Calculated properties

Q: What does HSE give for In3Ga2P2Sb3 [R3m] (+1% uniaxial strain along [0001], other dimensions held)?
A: The energy relative to the unstrained cell is 1.005 meV/atom and the uniaxial stress, positive in tension is 1.108 GPa.

Q: What does r²SCAN give for Mg5S4Te [I-4m2] ((001) in-plane biaxial strain of +1%)?
A: The energy relative to the unstrained cell is 0.691 meV/atom and the mean in-plane stress, positive in tension is 0.443 GPa.

Task: estimate the GGA-PBEsol result for cubic CaZrF6 [Fm-3m] (+1.6% biaxial strain in the (001) plane).
Answer: energy relative to the unstrained cell 4.688 meV/atom and mean in-plane stress, positive in tension 2.303 GPa

Task: estimate the N12 result for GaAlN2 [P4/mmm] (+3% uniaxial strain along [100], other dimensions held).
Answer: energy relative to the unstrained cell 12.20 meV/atom and uniaxial stress, positive in tension 14.92 GPa

Task: estimate the r2SCAN+D3(BJ) result for Cd3Hg2S5 [R3m] (-3% strain along [0001], no Poisson relaxation).
Answer: energy relative to the unstrained cell 6.632 meV/atom and uniaxial stress, positive in tension -2.804 GPa

Task: estimate the SevenNet-0 (machine-learned potential) result for Cs2RbMg3H9 [R-3m] (uniaxially strained by -3% along [11-20]).
Answer: energy relative to the unstrained cell 1.442 meV/atom and uniaxial stress, positive in tension -1.020 GPa

Task: estimate the PET-MAD-S 1.6 (machine-learned potential) result for BaCaS2 [R-3m] ((0001) in-plane biaxial strain of +1.6%).
Answer: energy relative to the unstrained cell 4.110 meV/atom and mean in-plane stress, positive in tension 1.439 GPa

Task: estimate the PBEsol+D3 result for 4H-gallium selenide (uniaxially strained by +2% along [11-20]).
Answer: energy relative to the unstrained cell 2.339 meV/atom and uniaxial stress, positive in tension 1.651 GPa

Task: estimate the PET-MAD-S 1.6+D3(BJ) (machine-learned potential) result for Sr3CaSe8 [P2] (uniaxially strained by +2.4% along [001]).
Answer: energy relative to the unstrained cell 1.220 meV/atom and uniaxial stress, positive in tension 0.579 GPa

Q: What does optB88-vdW give for HfPtS4 [P-3m1] ((0001) in-plane biaxial strain of -2%)?
A: The energy relative to the unstrained cell is 10.31 meV/atom and the mean in-plane stress, positive in tension is -4.046 GPa.

Q: What does r²SCAN give for Mn2CoAl [F-43m] ((110)-plane biaxial strain: +3%, cell clamped out of plane)?
A: The energy relative to the unstrained cell is 24.72 meV/atom and the mean in-plane stress, positive in tension is 9.503 GPa.

Q: What does WC give for CdSnO3 [P21/m] (-2.25% uniaxial strain along [010], other dimensions held)?
A: The energy relative to the unstrained cell is 4.786 meV/atom and the uniaxial stress, positive in tension is -4.534 GPa.

Task: estimate the PET-OMAD-S (machine-learned potential) result for Bi2ScAlO6 [R3] ((0001) in-plane biaxial strain of +0.75%).
Answer: energy relative to the unstrained cell 1.283 meV/atom and mean in-plane stress, positive in tension 2.269 GPa

Q: What does r²SCAN give for Li2ScTlS2Se2 [P1] (-1.5% uniaxial strain along [010])?
A: The energy relative to the unstrained cell is 0.332 meV/atom and the uniaxial stress, positive in tension is -0.283 GPa.

Task: estimate the rev-vdW-DF2 result for rock-salt lead selenide ((110) in-plane biaxial strain of +0.5%).
Answer: energy relative to the unstrained cell 0.383 meV/atom and mean in-plane stress, positive in tension 0.463 GPa

Task: estimate the PET-OMAD-S+D3(BJ) (machine-learned potential) result for MgZn2O3 [P3m1] (+2% biaxial strain in the (0001) plane).
Answer: energy relative to the unstrained cell 6.928 meV/atom and mean in-plane stress, positive in tension 4.717 GPa